Simulation summary

1. CoCl2(10-14) surface with one added formula unit of CoCl2, reaction Co* + 2 Cl* + 2 H(Me2amd)(g) → Co(Me2amd)2(g) + 2 HCl(g) (Me2amd = N,N'-dimethylacetamidinate) at the added Co atom (originally bonded to 4 Cl), surface area of 1.49 nm² per cell: r2SCAN+rVV10 (remark: this method missed its lab check on which materials etch; another spin state is close in energy) overall reaction energy, normalized per atom removed 2.03 eV
2. Pt3Sb (I4/mmm), r2SCAN lattice parameters and atomic positions: HSE06 hybrid DFT average carrier speed at the Fermi level 5.79 ×10⁵ m/s
3. gaseous tris(dimethylamido)(isopropyl)tin (Sn(iPr)(NMe2)3), C atom (bonded to 3 H and C; one of 2 alike), isolated molecule: PBEsol ΔSCF on r2SCAN+rVV10 geometries carbon 1s ionisation energy referred to the vacuum level and calibrated against one measured line 290.44 eV, shift in C 1s core ionisation energy relative to carbon attached to 4 H in CH4 gas -0.40 eV
4. Al2O3 (amorphous, 7.2 surface F per nm²), surface Al atom (bonded to F and 3 O, and to C of the adsorbate; 1.4 Å below the adsorbate-free surface's top heavy atom) beside intact adsorbed AlEt3, surface coverage 0.90 nm⁻²: r2SCAN+rVV10 (remark: one small patch, and a learned potential made the glass; the surface is metastable, as it has a lower form; partly dissociated, with a bond stretched by over 18%; a bond of the surface opens) Al-F bond distance 1.84 Å, Al-O bond length (min) 1.87 Å, length of the longest aluminum–oxygen bond 1.97 Å, bond length between surface Al and adsorbate C 2.00 Å